Crystal & Symmetry & System & Functional & Remark & Result & measured \\
\hline
YN & - & (001) film, about 7 Å thick, with Sc for the outermost Y & HSE03 & - & computed energy band gap 0.7 eV & - \\
cubic Ag2O & Pn-3m & (111) surface, 8.2 Å film & PBEsol & - & computed E$_g$ (direct) 0.594 eV & bulk Ag2O (Pn-3m): band gap = 1.2 eV (approximate value) \\
antimonselite (antimony selenide) & - & free-standing 2D crystal, layer count 2 & r2SCAN+D3(BJ) & - & electron affinity 4.2 eV & Sb2Se3 (Pnma): electron affinity = 4.15 eV \\
CaBe2Ge2 & P4/nmm & - & optB88-vdW & - & density of states within about 0.4 eV of the Fermi energy 0.144 states/eV per atom & - \\
GeSi$_4$ & #12 & Ga$_{Ge}$ center, 1 out of 6 & PBE & - & lattice parameter a 6.759 Å; unit cell dimension b 3.905 Å; lattice constant c 16.17 Å; mean distance between the dopant and its 4 nearest neighbours 2.436 Å; relative change in volume per atom 0.069 % & - \\
Ru$_2$CoCu & #47 & - & PBEsol & doubtful & compression modulus 277 GPa & - \\
Sc$_4$AlN$_5$ & #87 & (110) surface plane, 9.8-Å-thick slab & PBEsol & - & nearest-neighbor distance averaged over all atoms 2.086 Å; film thickness (nucleus to nucleus) 8.616 Å; shortest interatomic distance 1.980 Å & - \\
Hf$_3$CN$_2$ & #12 & - & PBE & - & lattice parameter a 10.73 Å; unit cell dimension b 3.237 Å; lattice constant c 9.146 Å; mass per unit volume 13.31 g/cm3; nearest-neighbor distance averaged over all atoms 2.266 Å; conventional-cell β 115.3 degrees & - \\
BeZnSTe & #160 & (11$\bar{2}$0) surface plane, 7.8-Å-thick slab & PBE & - & nearest-neighbor distance averaged over all atoms 2.253 Å; film thickness (nucleus to nucleus) 7.005 Å; shortest interatomic distance 2.079 Å & - \\
L12 PdAu3 & Pm-3m & neutral Au vacancy, 32-atom cell, Au-rich & PBEsol & - & defect formation enthalpy ΔH$_f$ 1.2 eV & - \\
Tl$_2$SnCl$_6$ (thallium hexachlorostannate) & #225 & - & RPBE & - & computed energy band gap 2.6 eV & - \\
CoCu & #187 & - & PBEsol & - & E$_{form}$ 0.2 eV/atom & - \\
CuCrS$_2$ (copper chromium disulfide) & #160 & (11$\bar{2}$0) surface plane, 3.5-Å-thick slab & LDA+U & - & highest spin moment of any atom 3.243 Bohr magnetons & - \\
Mn$_3$Sn & #194 & Pb$_{Sn}$ center, x_Pb = 25% & PBEsol & - & lattice parameter a 5.398 Å; lattice constant c 4.255 Å; mean distance between the dopant and its 12 nearest neighbours 2.730 Å; relative change in volume per atom 1.310 % & - \\
TaSiAs & #129 & Ga$_{Si}$ center, 1 out of 8 & PBEsol & - & substitutional energy 0.5 eV & - \\
ZrTa$_2$C$_3$ & #164 & Ta$_{Zr}$ (q = 0) center, cell size N$_{atoms}$ = 24 & PBE & - & average displacement of first-nearest-neighbor atoms away from the defect site -0.048 Å; largest displacement of a host atom 0.048 Å & - \\